Computed values

| formula | system | functional | remark | reaction rate per bond at 25 °C in equilibrium with a gas reservoir at 1 bar (log10 of the value in s⁻¹) |
|---|---|---|---|---|
| LaAlO3 (amorphous) | reaction Al-O + CH3OH → Al-OCH3 + H-O of one molecule with one Al-O bond, at one 1.75 Å bond picked as typical, with the attacked Al bonded to 4 O, and the leaving O to 2 Al and 2 La at angles of 85°, 121° and 126° to the bond | transition-state theory on r²SCAN+rVV10 | not checked against measurements; a learned potential made the glass; other bonds change too; may be several orders of magnitude too high; the search is unsure in glasses with a metal; the attacked bond doesn't fully break; a higher saddle may lie on the way; no tunnelling or back reaction | -49.5 |
| GeS2 (amorphous) | reaction S-S + NH3 → S-NH2 + H-S of one molecule with one S-S bond, at one 2.06 Å bond picked as typical, with the attacked S bonded to 1 S and 1 Ge, and the leaving S to 1 S and 1 Ge at an angle of 94° to the bond | transition-state theory on r²SCAN+rVV10 | not checked against measurements; a learned potential made the glass; other bonds change too; may be several orders of magnitude too high; the highest of 2 saddles; includes a lasting rearrangement of the glass; no tunnelling or back reaction | -27.0 |